Calculated properties

[optB86b-vdW] parallel bilayer of WSi2N4 on MoSi2N4 in AbBcBbA AbBcBbA stacking, anion positions in capital letters, lowest plane first, strained to remove the lattice mismatch (remark: not checked against measurements): potential step ΔV (upper minus lower vacuum) = 1.3 mV